Crystal & Space group & System & Method & Remark & Result \\
\hline
Ni5Fe2 (110) surface & No. 15 & 8.0 Å film & MACE-MPA-0 (machine-learned potential) & - & surface energy γ 2.41 J/m² \\
ordered Rb0.5K2.5P (11-20) surface & No. 156 & 8.5 Å film & HSE06 hybrid DFT & - & valence band maximum below the vacuum level 2.25 eV \\
Zn2PSb2As & Cc & - & r2SCAN meta-GGA & - & density 5.247 g/cm3; average nearest-neighbor distance ⟨dNN⟩ 2.435 Å; length of lattice vector a 12.39 Å; b-axis length 7.153 Å; cell parameter along the c axis 6.857 Å; cell angle beta (conventional cell) 90.55 degrees \\
Hf3ZrS2Se6 & Pm & sheet, 1 layer & TPSS & doubtful & conduction-band effective mass 0.38 m_e \\
CuScGe (10-10) surface & No. 189 & 22.3 Å film & r2SCAN+SOC & - & work function Φ 3.09 eV \\
Sn4Ag & No. 68 & - & SCAN & doubtful: it includes the strain energy of another functional's geometry & heat of formation 0.09 eV atom⁻¹ \\
Ni7Nb2 & No. 12 & - & optB88-vdW & doubtful: it includes the strain energy of another functional's geometry & heat of formation -0.27 eV atom⁻¹ \\
Zr2Sb & No. 139 & neutral vacancy on the Zr sublattice (5-fold site), 30-atom cell & DFT (PBEsol) & - & DOS within ~0.4 eV of EF 0.708 states/eV per atom \\
HfZrIr3W & R3m & - & MACE-MPA-0 (machine-learned potential) & - & heat of formation -0.66 eV atom⁻¹ \\
WOBr2I2 & C2/m & - & HISS & - & DOS within ~0.4 eV of EF 0.054 states/eV per atom \\
FeZn2Al6 & P-62m & - & DFT (PBEsol) & - & average volume per atom 14.7 Å3/atom \\
MoOBr4 & No. 79 & N-for-O substitution, 1 in 5 & r2SCAN+rVV10 & - & substitutional energy 3.71 eV \\
Ga2Al2PSbAs2 & Pm & - & PET-OMat-S (machine-learned potential) & - & heat of formation -0.34 eV atom⁻¹ \\
ordered In0.6Ga0.4P0.8As0.2 & No. 8 & Hg-for-Ga substitution (site 2 of 2), 1 in 6 & DFT-LDA & doubtful: it includes the strain energy of another functional's geometry & substitutional energy 1.43 eV \\
Sc3Te2Se2 & No. 2 & Y-for-Sc substitution (next to 3 Se and 3 Te), 1 in 12 & optB88-vdW & doubtful: it includes the strain energy of another functional's geometry & substitutional energy -0.33 eV \\
PdPtFeV & No. 119 & neutral Fe-on-Pd antisite, 32-atom cell, from the pure elements & BEEF-vdW & doubtful: it includes the strain energy of another functional's geometry & defect formation enthalpy ΔHf -0.05 eV \\